First-principles data

gaseous Se(SH), name: (sulfanyl)selenium by CCSD(T)//ωB97X-D3(BJ) (remark: not checked against measurements) -> vertical ionisation energy (VIE) 9.13 eV, electron affinity (vertical) 1.81 eV, adiabatic electron affinity 1.98 eV, anion vertical electron detachment energy (VEDE) 2.04 eV
gaseous SiF3(O2CH), name: trifluoro(formato)silane by CCSD(T)//ωB97X-D3(BJ) (remark: not checked against measurements) -> vertical ionisation energy (VIE) 12.12 eV, IE_ad 11.42 eV, adiabatic electron affinity 0.40 eV, anion vertical electron detachment energy (VEDE) 2.55 eV
gaseous BMe3(OH2), name: aquatrimethylboron by CCSD(T)//ωB97X-D3(BJ) (remark: not checked against measurements) -> vertical ionisation energy (VIE) 10.29 eV, IE_ad 8.75 eV
gaseous ReOF, name: fluorooxorhenium by B2GP-PLYP-D3(BJ)//ωB97X-D3(BJ) (remark: not checked against measurements) -> vertical ionisation energy (VIE) 9.31 eV, IE_ad 9.21 eV, electron affinity (vertical) 1.95 eV, adiabatic electron affinity 2.28 eV, anion vertical electron detachment energy (VEDE) 2.35 eV
gaseous NbBr5, name: niobium pentabromide by PBE0-D3(BJ)//ωB97X-D3(BJ) (remark: not checked against measurements) -> vertical ionisation energy (VIE) 9.71 eV, adiabatic ionization potential with rearrangement of the cation 9.07 eV, electron affinity (vertical) 3.03 eV, adiabatic electron affinity 3.30 eV, anion vertical electron detachment energy (VEDE) 3.40 eV
gaseous SeCl3, name: selenium trichloride by B2GP-PLYP-D3(BJ)//ωB97X-D3(BJ) (remark: not checked against measurements) -> vertical ionisation energy (VIE) 9.44 eV, IE_ad 8.09 eV, electron affinity (vertical) 2.97 eV, anion vertical electron detachment energy (VEDE) 4.19 eV
gaseous MoI, name: molybdenum monoiodide by CCSD(T)//ωB97X-D3(BJ) (remark: not checked against measurements; includes a large, rough spin-orbit shift) -> vertical ionisation energy (VIE) 7.96 eV, IE_ad 7.78 eV
gaseous Mo(tBu)Cl5, name: (tert-butyl)pentachloromolybdenum by PBE0-D3(BJ)//ωB97X-D3(BJ) (remark: not checked against measurements; the neutral has a lower form) -> vertical ionisation energy (VIE) 9.06 eV, adiabatic ionization potential with rearrangement of the cation 6.21 eV, electron affinity (vertical) 3.71 eV
gaseous Se(OH), name: hydroxoselenium by PBE0-D3(BJ)//ωB97X-D3(BJ) (remark: not checked against measurements) -> vertical ionisation energy (VIE) 9.23 eV, IE_ad 9.10 eV, electron affinity (vertical) 1.49 eV, adiabatic electron affinity 1.67 eV, anion vertical electron detachment energy (VEDE) 1.81 eV
gaseous SiMe2(OSiMe3)2, name: octamethyltrisiloxane by PBE0-D3(BJ)//ωB97X-D3(BJ) -> vertical ionisation energy (VIE) 9.17 eV, IE_ad 8.75 eV
gaseous LaCl, name: lanthanum monochloride by ωB97M-V//ωB97X-D3(BJ) (remark: a ground state's spin is unsure; spin-contaminated; not a one-electron transition, so may not be a spectrum's first strong band) -> vertical ionisation energy (VIE) 5.64 eV
gaseous MoH2F3, name: trifluorodihydridomolybdenum by B2GP-PLYP-D3(BJ)//ωB97X-D3(BJ) (remark: not checked against measurements) -> vertical ionisation energy (VIE) 9.65 eV, adiabatic ionization potential with rearrangement of the cation 8.74 eV, electron affinity (vertical) 0.94 eV, adiabatic electron affinity 2.16 eV, anion vertical electron detachment energy (VEDE) 3.41 eV
gaseous IrH(PF3)4, name: hydridotetrakis(trifluorophosphine)iridium by ωB97M-V//ωB97X-D3(BJ) (remark: not checked against measurements) -> vertical ionisation energy (VIE) 9.45 eV, IE_ad 8.26 eV, adiabatic electron affinity 0.79 eV, anion vertical electron detachment energy (VEDE) 3.74 eV
gaseous In(OMe)2, name: dimethoxoindium by ωB97M-V//ωB97X-D3(BJ) (remark: not checked against measurements) -> vertical ionisation energy (VIE) 8.31 eV, IE_ad 7.43 eV, electron affinity (vertical) 2.01 eV, adiabatic electron affinity 2.58 eV, anion vertical electron detachment energy (VEDE) 2.96 eV
gaseous Se(NMe2), name: (dimethylamido)selenium by CCSD(T)//ωB97X-D3(BJ) (remark: not checked against measurements) -> vertical ionisation energy (VIE) 7.57 eV, IE_ad 7.59 eV, electron affinity (vertical) 0.86 eV, adiabatic electron affinity 1.50 eV, anion vertical electron detachment energy (VEDE) 1.76 eV
gaseous Fe(OAc)2, name: bis(acetato)iron by ωB97M-V//ωB97X-D3(BJ) (remark: not checked against measurements) -> vertical ionisation energy (VIE) 8.81 eV, IE_ad 8.29 eV, electron affinity (vertical) 0.27 eV, EA (adiabatic, to the rearranged anion) 0.90 eV, vertical detachment energy of the rearranged negative ion 2.16 eV
gaseous PH2Br, name: bromophosphine by r2SCAN-D4//ωB97X-D3(BJ) (remark: this method's mean absolute error is over its lab check's limit) -> vertical ionisation energy (VIE) 9.74 eV
gaseous SiCl(NH2)3, name: triaminochlorosilane by r2SCAN-D4//ωB97X-D3(BJ) (remark: not checked against measurements) -> vertical ionisation energy (VIE) 8.94 eV, IE_ad 8.55 eV
gaseous Si2, name: disilicon by B2GP-PLYP-D3(BJ)//ωB97X-D3(BJ) (remark: not checked against measurements) -> vertical ionisation energy (VIE) 7.80 eV, electron affinity (vertical) 2.03 eV, anion vertical electron detachment energy (VEDE) 2.10 eV
gaseous Sr(allyl), name: (allyl)strontium by CCSD(T)//ωB97X-D3(BJ) (remark: not checked against measurements) -> vertical ionisation energy (VIE) 5.06 eV, IE_ad 5.00 eV, electron affinity (vertical) 0.85 eV, adiabatic electron affinity 0.93 eV, anion vertical electron detachment energy (VEDE) 0.96 eV
gaseous CH3CHF2, name: 1,1-difluoroethane by ωB97M-V//ωB97X-D3(BJ) -> vertical ionisation energy (VIE) 12.48 eV, IE_ad 11.54 eV
gaseous PtMe3, name: trimethylplatinum by ωB97M-V//ωB97X-D3(BJ) (remark: not checked against measurements) -> vertical ionisation energy (VIE) 7.55 eV, IE_ad 6.58 eV, electron affinity (vertical) 1.08 eV, adiabatic electron affinity 2.00 eV, anion vertical electron detachment energy (VEDE) 2.60 eV
gaseous AlH(NEtMe2), name: (ethyldimethylamine)hydridoaluminium by B2GP-PLYP-D3(BJ)//ωB97X-D3(BJ) (remark: not checked against measurements) -> vertical ionisation energy (VIE) 6.37 eV, IE_ad 5.98 eV
gaseous InMeBr2, name: dibromo(methyl)indium by PBE0-D3(BJ)//ωB97X-D3(BJ) (remark: not checked against measurements) -> vertical ionisation energy (VIE) 9.82 eV, IE_ad 9.37 eV, electron affinity (vertical) 0.41 eV, adiabatic electron affinity 1.67 eV, anion vertical electron detachment energy (VEDE) 2.59 eV